Relaxed structures from a DFT study of these cases:
- Si on Hf's site with added H near the interface of amorphous HfO2 on amorphous InGaZnO4
- Si on Hf's site near the interface of amorphous HfO2 on amorphous InGaZnO4

They can include metastable forms and reference structures, such as a clean host or a free molecule. Learned potentials proposed many of the starting structures, and made any amorphous part.

A periodic cell (Ga20Hf39In20O160SiZn20), relaxed in r2SCAN:
260
Lattice="11 0 0 0 11 0 0 0 26.3517" pbc="T T T"
O 7.986 1.058 0.081
O 6.171 8.393 0.115
In 1.831 9.297 0.285
O 4.511 5.701 0.43
O 5.3 0.072 0.454
Ga 0.944 4.359 0.708
O 3.559 8.26 0.659
O 10.405 5.571 0.787
In 9.62 2.161 0.934
Zn 5.32 2.019 0.99
O 0.298 7.922 1.124
O 7.723 9.796 1.538
Zn 7.042 7.486 1.618
O 7.255 5.428 1.688
In 4.936 9.572 1.824
In 1.933 1.042 1.899
In 9.768 9.506 1.877
O 0.803 10.275 1.868
O 0.841 2.864 1.987
O 1.914 5.407 1.953
Zn 7.354 0.606 2.095
O 3.719 2.153 2.157
Ga 9.082 5.514 2.18
In 3.743 6.595 2.186
O 8.85 7.446 2.315
O 6.68 2.417 2.377
Ga 0.758 6.796 2.523
O 9.29 3.675 2.624
O 9.313 0.891 2.708
Zn 2.993 3.773 2.839
O 5.436 7.755 2.803
O 3.269 10.474 2.79
Zn 6.287 4.212 2.934
O 2.093 7.862 3.125
O 4.565 4.866 3.431
O 5.904 10.855 3.399
O 10.531 5.929 3.616
Ga 1.71 9.648 3.575
Zn 4.304 0.965 3.685
In 0.139 3.828 3.79
Zn 8.231 2.456 3.895
O 10.362 9.256 3.946
O 1.242 0.64 4.086
O 2.033 4.008 4.527
In 9.157 7.567 4.543
In 10.214 0.333 4.621
O 7.682 5.974 4.553
In 5.832 7.188 4.793
O 3.727 6.82 4.921
Ga 6.853 10.355 4.865
O 6.814 3.272 5.04
O 7.333 8.636 5.004
O 10.164 2.652 5.18
O 8.186 0.634 5.275
O 3.784 1.766 5.353
O 2.188 9.503 5.396
In 3.698 4.793 5.476
Ga 7.284 4.809 5.927
In 2.06 0.65 6.064
Zn 5.473 2.137 6.056
Ga 3.012 8.018 6.072
O 5.949 0.029 6.344
O 5.652 5.596 6.355
O 9.894 7.481 6.523
O 10.986 10.691 6.507
O 4.742 8.447 6.756
Zn 0.358 8.764 6.825
Ga 10.61 3.065 6.929
Ga 7.702 0.888 7.121
O 1.797 7.427 7.291
O 8.39 4.85 7.391
O 0.999 1.938 7.51
O 3.265 4.468 7.471
O 0.065 4.76 7.477
Ga 4.824 10.124 7.51
O 6.458 2.179 7.716
Ga 9.755 6.092 7.68
O 3.105 10.767 7.718
O 9.201 2.118 7.754
Zn 5.484 6.944 7.8
Zn 1.754 5.622 8.039
O 8.411 10.524 8.117
In 10.366 0.346 8.433
O 7.079 7.257 8.8
In 7.875 3.392 8.908
O 0.495 9.473 8.858
Ga 4.392 4.454 8.96
Zn 1.968 2.309 9.087
O 5.67 10.414 9.102
Ga 2.259 10.041 9.236
O 4.372 6.338 9.301
In 7.448 9.172 9.375
Zn 5.474 1.434 9.473
O 3.879 2.748 9.534
O 10.088 6.687 9.458
O 6.169 4.472 9.551
O 3.527 8.912 9.893
O 2.012 5.644 10.017
O 2.023 0.517 10.247
Ga 10.743 8.384 10.188
O 7.198 1.894 10.293
O 10.116 0.903 10.381
Ga 2.951 7.215 10.507
In 6.167 6.469 10.616
O 9.115 9.095 10.709
O 1.218 2.85 10.798
O 8.791 3.991 10.788
Ga 9.465 5.707 10.926
Ga 4.778 9.928 11.023
O 1.25 7.996 11.167
O 6.286 8.75 11.181
O 4.886 0.774 11.268
In 8.417 0.682 11.438
Ga 1.458 4.542 11.379
In 3.215 1.963 11.526
Zn 6.833 3.353 11.593
Zn 0.599 0.588 11.655
O 8.039 6.525 11.725
O 4.22 6.892 11.885
O 10.813 5.132 12.081
O 3.04 4.005 12.285
O 5.944 4.885 12.287
O 0.037 9.927 12.577
In 8.415 8.46 12.688
O 4.01 9.544 12.668
In 9.75 3.315 12.802
Ga 4.191 5.296 12.768
O 7.806 2.232 12.966
Ga 0.822 8.319 13.041
O 7.956 10.556 13.092
O 2.388 1.069 13.196
O 10.598 1.51 13.212
Zn 5.262 8.256 13.237
O 10.17 7.467 13.411
O 1.727 6.657 13.545
Zn 7.224 5.844 13.58
O 6.938 7.715 13.999
Zn 3.066 10.38 14.04
Zn 10.037 10.717 13.998
O 0.525 3.747 14.114
O 8.991 4.766 14.336
Hf 0.035 5.726 14.399
Hf 7.262 1.018 14.634
Hf 1.343 1.994 14.648
O 4.128 5.562 14.575
O 1.715 8.887 14.732
O 6.616 4.486 14.937
O 4.526 8.206 15.122
Hf 2.836 7.149 15.22
O 5.499 2.019 15.29
O 0.338 0.193 15.397
O 8.732 0.062 15.537
Hf 4.745 3.893 15.567
Si 8.063 4.214 15.639
O 6.032 10.627 15.569
O 8.372 2.593 15.733
O 2.894 3.033 15.672
O 2.96 0.083 15.853
O 1.706 5.618 15.959
O 10.26 6.334 16.055
Hf 5.904 8.767 16.417
O 0.585 2.296 16.514
Hf 9.876 1.296 16.691
Hf 1.243 9.854 16.705
Hf 4.655 0.728 16.772
O 7.659 8.043 16.971
O 7.965 4.941 17.077
O 2.404 7.964 17.12
O 10.843 8.42 17.337
O 5.031 4.24 17.408
Hf 0.589 6.475 17.476
Hf 1.914 3.473 17.557
O 0.063 4.388 17.656
O 5.213 7.366 17.797
O 4.882 9.922 17.827
O 10.471 10.778 17.875
O 6.002 1.43 18.159
O 3.499 2.076 18.178
Hf 6.867 6.238 18.219
Hf 9.07 8.867 18.221
O 2.236 10.412 18.335
O 9.382 2.07 18.473
O 2.273 5.239 18.663
O 8.003 10.514 18.751
Hf 3.561 8.573 18.907
O 1.146 2.398 19.151
Hf 5.272 3.188 19.177
O 8.255 7.24 19.285
Hf 10.298 3.731 19.351
O 10.729 6.152 19.381
Hf 2.64 0.911 19.747
O 5.94 5.249 19.656
O 1.732 7.899 19.73
Hf 9.808 0.471 19.783
Hf 6.574 0.469 19.958
O 10.022 9.185 20.039
O 6.953 2.54 20.235
O 8.717 4.683 20.208
O 4.674 1.346 20.4
Hf 1.56 5.892 20.411
O 4.389 7.598 20.521
O 3.31 9.984 20.491
O 0.684 0.212 20.679
O 4.214 3.844 20.78
O 9.864 2.27 20.909
Hf 9.39 6.51 20.92
O 0.538 4.23 20.978
O 8.283 0.322 21.141
Hf 0.811 9.166 21.101
O 6.187 9.918 21.397
O 2.449 1.981 21.538
Hf 4.809 5.735 21.515
Hf 7.845 3.567 21.755
O 0.245 7.097 21.794
O 8.168 7.772 21.916
Hf 0.576 2.33 21.963
O 2.721 6.031 22.02
O 6.66 5.204 22.191
Hf 4.344 9.234 22.171
Hf 4.297 2.371 22.356
Hf 8.085 9.735 22.429
O 2.231 8.759 22.556
O 10.228 9.571 22.632
O 9.06 5.359 22.695
O 4.209 0.218 22.824
O 6.368 2.478 22.87
O 5.243 7.369 22.999
O 4.295 4.307 23.207
O 8.909 2.83 23.358
O 0.71 0.842 23.51
Hf 7.335 6.688 23.503
Hf 1.675 7.036 23.463
O 0.604 3.429 23.623
O 8.627 0.063 24.079
O 7.321 8.752 24.098
O 3.413 2.119 24.336
Hf 9.815 4.411 24.408
Hf 10.521 10.443 24.445
O 4.112 9.236 24.467
O 6.234 0.336 24.572
Hf 7.436 2.012 24.597
O 0.228 6.038 24.554
O 3.077 6.357 24.713
Hf 4.241 0.21 24.852
O 6.013 5.846 24.867
O 0.747 8.641 24.903
Hf 1.336 2.05 25.056
O 8.662 6.327 25.078
Hf 4.086 4.356 25.17
Hf 4.718 7.427 25.299
O 8.321 3.638 25.65
O 5.667 3.091 25.747
Hf 10.272 7.272 25.826
Hf 7.369 10.032 25.789
O 10.833 3.299 25.948
O 9.398 9.218 25.919
O 10.922 0.789 26.002
O 2.356 3.706 26.033
O 2.494 0.344 26.112
Zn 6.86 4.78 26.273

A periodic cell (Ga20Hf39In20O160SiZn20, charge +2), relaxed in r2SCAN:
260
Lattice="11 0 0 0 11 0 0 0 26.3517" pbc="T T T"
O 7.96 1.035 0.064
O 6.139 8.397 0.127
In 1.796 9.3 0.306
O 5.252 0.081 0.461
O 4.474 5.69 0.452
Ga 0.935 4.346 0.725
O 3.528 8.263 0.667
O 10.393 5.565 0.811
In 9.585 2.173 0.92
Zn 5.274 2.022 1
O 0.281 7.928 1.134
O 7.698 9.805 1.544
Zn 7.011 7.492 1.635
O 7.233 5.445 1.672
In 4.9 9.587 1.839
In 1.918 1.052 1.927
In 9.749 9.536 1.874
O 0.781 10.293 1.879
O 0.813 2.863 1.997
O 1.884 5.399 1.988
Zn 7.317 0.622 2.078
O 3.7 2.169 2.193
Ga 9.053 5.529 2.198
In 3.701 6.606 2.192
O 6.666 2.457 2.338
O 8.836 7.469 2.294
Ga 0.732 6.806 2.539
O 9.273 3.694 2.628
O 9.28 0.921 2.692
O 5.391 7.772 2.808
O 3.243 10.471 2.828
Zn 2.998 3.786 2.906
Zn 6.224 4.245 2.897
O 2.067 7.872 3.148
O 5.883 10.89 3.4
O 4.539 4.925 3.482
O 10.496 5.953 3.631
Ga 1.674 9.655 3.612
Zn 4.263 0.963 3.718
Zn 8.193 2.482 3.841
In 0.133 3.865 3.785
O 10.342 9.309 3.947
O 1.248 0.653 4.101
O 7.618 6.032 4.467
In 9.116 7.621 4.514
In 10.208 0.4 4.607
O 2.021 4.011 4.581
In 5.767 7.218 4.794
Ga 6.842 10.383 4.854
O 6.803 3.28 5.02
O 3.669 6.861 5.021
O 7.284 8.658 5.027
O 10.205 2.684 5.189
O 8.181 0.655 5.26
O 3.761 1.773 5.39
O 2.112 9.508 5.465
In 3.639 4.84 5.561
Ga 7.263 4.859 5.827
Zn 5.471 2.167 6.025
In 2.026 0.7 6.101
Ga 2.983 8.06 6.186
O 5.968 0.069 6.352
O 5.635 5.603 6.364
O 9.908 7.595 6.464
O 10.974 10.814 6.518
O 4.727 8.492 6.821
Zn 0.361 8.883 6.784
Ga 10.621 3.167 6.922
Ga 7.727 0.933 7.094
O 8.423 4.942 7.234
O 0.103 4.866 7.438
O 1.774 7.553 7.454
Ga 4.835 10.186 7.521
O 0.976 2.023 7.62
O 3.221 4.565 7.589
Ga 9.784 6.182 7.589
O 6.449 2.214 7.704
O 9.195 2.179 7.693
Zn 5.505 6.958 7.8
O 3.131 10.866 7.765
Zn 1.718 5.739 8.191
O 8.453 10.653 8.204
In 10.398 0.527 8.459
In 7.834 3.515 8.73
O 7.133 7.233 8.777
O 0.524 9.717 8.904
Zn 2 2.529 9.124
Ga 4.357 4.546 9.074
O 5.728 10.444 9.096
O 10.153 6.92 9.329
In 7.482 9.16 9.262
Ga 2.311 10.173 9.293
Zn 5.551 1.486 9.441
O 4.432 6.431 9.366
O 3.904 2.792 9.569
O 6.178 4.51 9.642
O 3.55 9.022 9.983
O 9.272 4.164 10.054
Ga 10.758 8.545 10.123
O 2.087 5.723 10.173
O 7.296 2.022 10.279
O 2.042 0.635 10.361
O 10.09 1.082 10.51
Ga 3.002 7.308 10.571
Ga 9.556 5.829 10.716
In 6.221 6.564 10.664
O 9.108 9.25 10.691
O 1.225 3.087 10.847
Ga 4.883 9.962 11.049
O 1.242 8.147 11.143
O 6.385 8.781 11.14
O 5.016 0.812 11.239
In 8.255 0.503 11.322
Zn 6.767 3.499 11.428
In 3.337 1.975 11.556
In 10.232 3.002 11.601
Zn 0.665 0.419 11.707
Ga 1.621 4.718 11.692
O 8.154 6.516 11.658
O 10.758 5.213 11.986
O 4.284 6.976 11.959
O 3.323 4.022 12.177
O 6.048 4.99 12.367
O 10.928 9.906 12.611
O 8.354 3.33 12.693
In 8.43 8.468 12.663
O 4.199 9.647 12.744
Ga 4.311 5.366 12.834
O 7.834 1.982 12.973
Ga 0.82 8.315 13.002
O 7.873 10.53 13.101
O 10.779 1.627 13.156
O 2.578 1.139 13.293
O 1.785 6.594 13.322
Zn 5.331 8.268 13.323
O 10.189 7.47 13.507
Zn 7.402 5.763 13.636
O 1 3.955 13.674
O 7.01 7.64 13.953
Zn 10.088 10.87 13.997
Hf 10.956 5.641 14.119
Zn 3.167 10.416 14.087
Hf 1.347 2.178 14.487
O 4.029 5.495 14.649
O 1.742 8.865 14.62
Hf 7.249 0.938 14.718
O 9.193 5.02 14.898
O 6.705 4.509 15.06
Hf 2.757 7.135 15.12
O 4.514 8.118 15.167
O 5.484 1.974 15.335
O 0.457 0.255 15.411
O 8.806 0.028 15.506
Hf 4.806 3.868 15.627
O 6.065 10.562 15.678
O 8.359 2.548 15.754
O 2.898 3.085 15.757
Si 8.12 4.188 15.83
O 1.115 6.01 15.778
O 3.034 10.858 15.957
O 0.425 2.568 16.256
Hf 5.845 8.698 16.517
Hf 9.936 1.287 16.632
Hf 1.243 9.821 16.672
Hf 4.66 0.686 16.833
O 7.604 7.924 16.968
O 2.433 7.887 17.087
O 10.748 8.199 17.169
O 8.004 4.79 17.328
O 5.128 4.23 17.461
Hf 1.839 3.38 17.572
O 0.092 4.51 17.666
Hf 0.806 6.549 17.733
O 10.483 10.686 17.796
O 5.164 7.322 17.898
O 4.892 9.892 17.953
O 6.006 1.392 18.181
O 3.489 2.026 18.193
Hf 9.038 8.779 18.196
Hf 6.813 6.147 18.308
O 9.377 2.026 18.402
O 2.169 10.309 18.35
O 2.294 5.209 18.636
O 7.997 10.435 18.713
Hf 3.563 8.505 18.948
O 1.054 2.233 18.992
Hf 5.245 3.135 19.225
Hf 10.185 3.731 19.303
O 8.212 7.198 19.305
O 10.701 6.111 19.433
O 1.68 7.74 19.605
Hf 9.796 0.421 19.714
Hf 2.612 0.827 19.753
O 5.902 5.201 19.76
Hf 6.552 0.398 19.953
O 10.059 9.083 19.96
O 8.669 4.664 20.233
O 6.923 2.484 20.254
O 4.64 1.278 20.405
Hf 1.552 5.764 20.505
O 3.203 9.908 20.515
O 4.327 7.555 20.58
O 0.637 0.155 20.671
O 9.831 2.227 20.838
O 4.145 3.803 20.797
O 0.529 4.103 20.879
Hf 9.361 6.494 20.954
O 8.288 0.24 21.084
Hf 0.796 9.111 21.085
O 6.149 9.887 21.412
O 2.382 1.949 21.483
Hf 4.779 5.685 21.591
Hf 7.784 3.54 21.775
O 0.262 7.02 21.789
O 8.139 7.751 21.931
Hf 0.503 2.225 21.964
O 2.688 5.973 22.083
Hf 4.302 9.193 22.215
O 6.635 5.169 22.255
Hf 4.24 2.321 22.368
Hf 8.048 9.712 22.438
O 2.196 8.708 22.549
O 10.226 9.525 22.592
O 9.052 5.341 22.701
O 4.158 0.183 22.827
O 6.31 2.439 22.865
O 5.211 7.344 23.029
O 4.271 4.271 23.226
O 8.86 2.799 23.347
O 0.701 0.789 23.501
Hf 7.313 6.674 23.54
Hf 1.641 7.02 23.522
O 0.551 3.38 23.589
O 8.607 0.024 24.053
O 7.294 8.723 24.11
O 3.368 2.081 24.323
Hf 9.794 4.378 24.407
Hf 10.497 10.402 24.435
O 4.067 9.212 24.47
O 6.203 0.299 24.571
Hf 7.383 1.988 24.605
O 0.193 6.008 24.572
O 3.051 6.336 24.739
Hf 4.205 0.187 24.868
O 5.983 5.833 24.895
O 0.725 8.608 24.91
Hf 1.305 2.025 25.056
O 8.633 6.291 25.098
Hf 4.067 4.347 25.195
Hf 4.692 7.414 25.333
O 5.645 3.069 25.737
O 8.311 3.599 25.656
Hf 7.351 10.012 25.797
O 10.826 3.294 25.947
Hf 10.241 7.245 25.857
O 9.374 9.196 25.916
O 10.876 0.768 25.966
O 2.337 3.68 26.035
O 2.46 0.342 26.123
Zn 6.869 4.763 26.271

A periodic cell (Ga20Hf39In20O160SiZn20, charge +2), relaxed in r2SCAN:
260
Lattice="11 0 0 0 11 0 0 0 26.3517" pbc="T T T"
O 7.948 1.039 0.066
O 6.133 8.396 0.135
In 1.795 9.297 0.305
O 5.248 0.07 0.457
O 4.471 5.692 0.461
Ga 0.926 4.346 0.722
O 3.527 8.262 0.676
O 10.389 5.569 0.813
In 9.57 2.177 0.928
Zn 5.282 2.013 0.997
O 0.28 7.93 1.129
O 7.697 9.807 1.548
Zn 7.021 7.501 1.643
O 7.233 5.447 1.691
In 4.899 9.585 1.847
In 1.913 1.053 1.921
In 9.747 9.542 1.885
O 0.777 10.293 1.875
O 0.815 2.867 1.996
O 1.889 5.4 1.973
Zn 7.324 0.619 2.095
O 3.699 2.165 2.175
Ga 9.054 5.53 2.208
In 3.708 6.605 2.213
O 6.673 2.446 2.337
O 8.846 7.474 2.299
Ga 0.736 6.8 2.526
O 9.277 3.691 2.627
O 9.286 0.909 2.703
O 5.405 7.773 2.812
O 3.238 10.476 2.822
Zn 2.988 3.779 2.887
Zn 6.243 4.226 2.919
O 2.064 7.87 3.14
O 5.888 10.885 3.411
O 4.543 4.901 3.467
O 10.505 5.951 3.63
Ga 1.663 9.652 3.598
Zn 4.269 0.968 3.702
In 0.135 3.858 3.792
Zn 8.222 2.481 3.867
O 10.373 9.306 3.958
O 1.238 0.678 4.09
O 7.664 6.029 4.497
In 9.152 7.614 4.527
In 10.218 0.392 4.636
O 2.022 4.023 4.569
In 5.806 7.235 4.797
Ga 6.872 10.393 4.857
O 6.808 3.298 5.006
O 3.698 6.867 4.974
O 7.329 8.67 5.005
O 10.154 2.702 5.191
O 8.205 0.669 5.286
O 3.776 1.794 5.364
O 2.124 9.525 5.436
In 3.676 4.842 5.519
Ga 7.282 4.855 5.85
Zn 5.491 2.15 6.007
In 2.039 0.711 6.071
Ga 3.014 8.078 6.132
O 6.011 0.068 6.355
O 5.666 5.632 6.359
O 9.914 7.586 6.494
O 10.989 10.837 6.557
O 4.772 8.492 6.764
Zn 0.357 8.902 6.789
Ga 10.587 3.158 6.927
Ga 7.765 0.924 7.136
O 8.4 4.917 7.306
O 0.069 4.855 7.441
O 1.802 7.579 7.4
O 3.236 4.584 7.532
Ga 4.894 10.166 7.51
O 0.976 2.04 7.568
Ga 9.749 6.181 7.62
O 6.453 2.203 7.681
O 3.189 10.866 7.686
O 9.211 2.199 7.796
Zn 5.635 7.016 7.78
Zn 1.713 5.754 8.044
O 8.521 10.666 8.242
In 10.443 0.549 8.582
In 7.744 3.497 8.787
O 7.24 7.285 8.788
O 0.54 9.66 8.877
Zn 2.065 2.551 8.992
Ga 4.35 4.634 9.038
O 5.766 10.439 9.093
Ga 2.331 10.17 9.174
O 4.512 6.526 9.304
Zn 5.502 1.497 9.42
O 10.254 6.785 9.362
In 7.565 9.214 9.369
O 3.902 2.861 9.528
O 6.149 4.558 9.63
O 3.563 9.058 9.919
O 2.237 5.729 9.999
Ga 10.848 8.447 10.1
O 1.966 0.655 10.158
O 9.209 4.157 10.219
O 7.21 2.023 10.257
Ga 3.096 7.339 10.496
In 6.293 6.535 10.641
O 10.18 1.085 10.718
O 9.233 9.101 10.691
O 1.3 3.11 10.778
Ga 9.654 5.862 10.861
Ga 4.885 9.98 10.998
O 4.873 0.824 11.169
O 1.317 8.063 11.153
O 6.389 8.792 11.167
In 8.259 0.817 11.548
In 3.232 2.011 11.474
Ga 1.74 4.783 11.475
Zn 0.787 0.183 11.65
O 8.796 3.683 11.575
Zn 6.729 3.329 11.727
O 8.2 6.526 11.705
O 4.324 6.959 11.914
O 10.982 5.238 11.967
In 10.674 2.852 12.094
O 3.314 4.057 12.194
O 6.103 5.005 12.383
In 8.517 8.471 12.664
O 4.155 9.639 12.682
O 0.005 9.835 12.686
Ga 4.358 5.378 12.841
O 2.16 1.017 12.965
O 7.222 1.984 13.042
Ga 0.862 8.24 13.035
O 8.095 10.505 13.117
Zn 5.353 8.304 13.254
O 1.849 6.586 13.397
O 10.24 7.372 13.518
O 10.498 1.612 13.71
Zn 7.404 5.846 13.679
O 0.924 3.731 13.754
O 7.022 7.721 13.975
Zn 3.088 10.41 13.979
Zn 9.979 10.743 14.031
Hf 0.054 5.529 14.133
Hf 1.455 1.902 14.716
O 4.09 5.532 14.653
O 1.772 8.875 14.71
Hf 7.164 1.023 14.761
O 9.198 4.948 14.796
O 6.708 4.551 15.075
O 4.495 8.159 15.112
Hf 2.785 7.122 15.171
O 0.372 0.089 15.491
O 5.464 2.04 15.477
O 2.958 0.494 15.568
O 5.91 10.583 15.596
O 8.67 10.984 15.597
Hf 4.808 3.915 15.688
O 8.336 2.562 15.8
O 2.867 3.234 15.802
Si 8.133 4.201 15.818
O 1.133 5.956 15.803
O 0.487 2.401 16.409
Hf 5.856 8.708 16.43
Hf 9.864 1.231 16.611
Hf 1.065 9.69 16.741
Hf 4.569 0.665 16.839
O 7.586 7.908 16.959
O 2.383 7.857 17.124
O 10.686 8.147 17.197
O 8.054 4.838 17.303
O 5.209 4.311 17.511
Hf 1.832 3.384 17.62
O 0.058 4.478 17.656
Hf 0.767 6.489 17.748
O 5.134 7.313 17.823
O 4.814 9.845 17.836
O 10.399 10.612 17.843
O 5.938 1.37 18.187
O 3.47 2.08 18.216
Hf 8.955 8.758 18.225
O 2.23 10.431 18.152
Hf 6.747 6.113 18.271
O 9.368 1.982 18.412
O 2.259 5.231 18.665
O 7.922 10.406 18.756
Hf 3.551 8.472 18.919
O 1.049 2.271 19.091
Hf 5.228 3.142 19.24
Hf 10.167 3.701 19.312
O 8.141 7.166 19.309
O 10.665 6.089 19.439
O 1.633 7.769 19.609
Hf 9.751 0.405 19.735
Hf 2.587 0.836 19.748
O 5.891 5.211 19.792
Hf 6.517 0.412 19.976
O 9.982 9.016 20
O 8.654 4.639 20.244
O 6.904 2.487 20.252
O 4.613 1.289 20.419
O 3.222 9.914 20.429
Hf 1.512 5.784 20.537
O 4.3 7.532 20.547
O 0.621 0.104 20.621
O 4.12 3.804 20.805
O 9.813 2.209 20.852
O 0.495 4.121 20.909
Hf 9.313 6.489 20.941
O 8.254 0.248 21.112
Hf 0.718 9.084 21.109
O 6.121 9.882 21.411
O 2.365 1.92 21.502
Hf 4.761 5.684 21.598
Hf 7.761 3.541 21.788
O 0.226 7.011 21.804
O 8.106 7.749 21.94
Hf 0.491 2.244 21.964
O 2.668 5.98 22.099
Hf 4.272 9.188 22.191
O 6.611 5.16 22.277
Hf 4.218 2.319 22.375
Hf 8.013 9.707 22.45
O 2.178 8.711 22.519
O 10.193 9.52 22.605
O 9.022 5.344 22.707
O 4.134 0.166 22.82
O 6.288 2.43 22.864
O 5.188 7.348 23.012
O 4.247 4.269 23.236
O 8.836 2.804 23.36
O 0.668 0.794 23.496
Hf 7.298 6.67 23.547
Hf 1.631 7.032 23.541
O 0.535 3.385 23.593
O 8.585 0.02 24.063
O 7.265 8.721 24.121
O 3.35 2.065 24.322
Hf 9.774 4.383 24.415
Hf 10.473 10.409 24.446
O 4.035 9.201 24.466
O 6.184 0.301 24.569
Hf 7.358 1.996 24.616
O 0.18 6.013 24.573
O 3.037 6.342 24.754
Hf 4.187 0.175 24.863
O 5.964 5.838 24.898
O 0.716 8.613 24.906
Hf 1.288 2.024 25.052
O 8.62 6.293 25.106
Hf 4.056 4.355 25.205
Hf 4.681 7.422 25.344
O 5.635 3.07 25.735
O 8.293 3.608 25.667
Hf 7.334 10.018 25.804
O 10.811 3.294 25.948
Hf 10.229 7.25 25.861
O 9.362 9.197 25.919
O 10.863 0.77 25.971
O 2.324 3.678 26.028
O 2.447 0.336 26.119
Zn 6.853 4.778 26.287
